Computed values

compound  space group  case  method  remark  result  measured
Mo2S3Se  P3m1, no. 156  sheared by +3.6% between the [11-20] and [0001] axes  PET-OMAD-S+D3(BJ) (machine-learned potential)  -  wavenumber of the lowest-lying optical phonon at the Brillouin zone centre (negative if imaginary) 32.94 1/cm  -
Li2NbAsO6  R3  -  SevenNet-l3i5 (machine-learned potential)  -  wavenumber of the lowest-lying optical phonon at the Brillouin zone centre (negative if imaginary) 132.7 1/cm  -
Sr2PbTiO6  I4/m, no. 87  -  DFT (PBEsol)  -  wavenumber of the lowest-lying optical phonon at the Brillouin zone centre (negative if imaginary) -78.17 1/cm  -
CuAu-ordered InGaSb2  -  -2% (001) biaxial strain  DFT (PBEsol)  -  wavenumber of the lowest-lying optical phonon at the Brillouin zone centre (negative if imaginary) 38.73 1/cm  -
hexagonal close-packed Al  -  -  PET-OMat-S (machine-learned potential)  -  wavenumber of the lowest-lying optical phonon at the Brillouin zone centre (negative if imaginary) 123.2 1/cm  -
rock salt GeC  -  +3% (001) biaxial strain  DFT (PBEsol)  -  wavenumber of the lowest-lying optical phonon at the Brillouin zone centre (negative if imaginary) -187.2 1/cm  -
SnSi5Ge6  C2, no. 5  +2% (010) biaxial strain  DFT (PBEsol)  -  wavenumber of the lowest-lying optical phonon at the Brillouin zone centre (negative if imaginary) 74.05 1/cm  -
SiGe  P-6m2, no. 187  -1.6% (0001) biaxial strain  r2SCAN meta-GGA  -  wavenumber of the lowest-lying optical phonon at the Brillouin zone centre (negative if imaginary) 76.92 1/cm  -
Cu2ClF  P4/mmm, no. 123  -  SevenNet-l3i5 (machine-learned potential)  doubtful: it relaxed to a cell whose proportions differ from the given one's by over 8%  wavenumber of the lowest-lying optical phonon at the Brillouin zone centre (negative if imaginary) -120.5 1/cm  -
Al4PAs3  Pmm2, no. 25  -  r2SCAN meta-GGA  -  wavenumber of the lowest-lying optical phonon at the Brillouin zone centre (negative if imaginary) 91.56 1/cm  -
InAlPAs  R3m  +3% biaxial strain in the (0001) plane, other dimensions held  DFT (PBEsol)  -  wavenumber of the lowest-lying optical phonon at the Brillouin zone centre (negative if imaginary) 71.83 1/cm  -
Ti2MnOs  Fm-3m, no. 225  at 4.5 GPa  SevenNet-0 (machine-learned potential)  -  wavenumber of the lowest-lying optical phonon at the Brillouin zone centre (negative if imaginary) 116.3 1/cm  -
GeTi2O6  C222, no. 21  -  rigid-ion Morse (force field)  -  wavenumber of the lowest-lying optical phonon at the Brillouin zone centre (negative if imaginary) 13.30 1/cm  -
zinc-blende GaAs  F-43m  -4.5% uniaxial strain along [111], other dimensions held  revPBE  -  wavenumber of the lowest-lying optical phonon at the Brillouin zone centre (negative if imaginary) 262.7 1/cm  -
CsRbClI  P4mm, no. 99  -  MACE-MPA-0 (machine-learned potential)  -  wavenumber of the lowest-lying optical phonon at the Brillouin zone centre (negative if imaginary) 23.94 1/cm  -
TiS2  P-3m1  on the lattice of SnS2  PBE+D3(BJ)  -  wavenumber of the lowest-lying optical phonon at the Brillouin zone centre (negative if imaginary) -71.86 1/cm  -
wurtzite AlN  -  -  RPBE  -  wavenumber of the lowest-lying optical phonon at the Brillouin zone centre (negative if imaginary) 238.8 1/cm  -
Ge5Si7  P3m1, no. 156  -  MACE-MPA-0 (machine-learned potential)  -  wavenumber of the lowest-lying optical phonon at the Brillouin zone centre (negative if imaginary) 52.60 1/cm  -
PtPdSi  P63/mmc, no. 194  -  SevenNet-l3i5 (machine-learned potential)  -  wavenumber of the lowest-lying optical phonon at the Brillouin zone centre (negative if imaginary) -151.7 1/cm  -
HgTi3  Pm-3m, no. 221  -  DFT-LDA  -  wavenumber of the lowest-lying optical phonon at the Brillouin zone centre (negative if imaginary) 146.2 1/cm  -
Cu3Co2Ni  P-3m1, no. 164  -  EAM (force field)  -  wavenumber of the lowest-lying optical phonon at the Brillouin zone centre (negative if imaginary) 96.47 1/cm  -
WS3  Pm-3m, no. 221  -  GFN1-xTB (tight binding)  -  wavenumber of the lowest-lying optical phonon at the Brillouin zone centre (negative if imaginary) 98.32 1/cm  -
H2CdO2  P-3m1, no. 164  -1.6% (0001) biaxial strain  PBE+D3(BJ)  -  wavenumber of the lowest-lying optical phonon at the Brillouin zone centre (negative if imaginary) 239.4 1/cm; one-third of the trace of the high-frequency dielectric tensor 3.514; mean long-wavelength refractive index 1.875; birefringence Δn (ne − no) -0.185  unstrained H2CdO2 (P-3m1): refractive index = 1.802 (at 589 nm, in the basal plane)
InBPSb  Pmm2, no. 25  -  PET-OMAD-S (machine-learned potential)  -  wavenumber of the lowest-lying optical phonon at the Brillouin zone centre (negative if imaginary) 48.20 1/cm  -